DFT-r2SCAN run on reduced-density amorphous InGaZnO₄ (ρ = 5.53 g cm⁻³), O atom (bonded to 3 In and 1 Ga; to 2 In and 2 Ga without the defect; 3.97 Å from the defect) at interstitial H (charge +1; as a hydroxyl; nearest metals In at 2.6 Å, In at 2.7 Å, Zn at 2.8 Å, Zn at 3.0 Å and In at 3.1 Å) (remark: such values missed their lab check; a learned potential made the glass) finished: electric quadrupole coupling constant C_Q of the O-17 nucleus = 2.70 MHz, electric-field-gradient (EFG) asymmetry η = 0.54